Simulation summary

Calculations on Cs4K4TeSe3 (I4mm) with HSE06 yield an energy of mixing ΔE_mix (reference states: CsKSe and CsKTe, both in space group P4/nmm) of 6.238 meV per atom.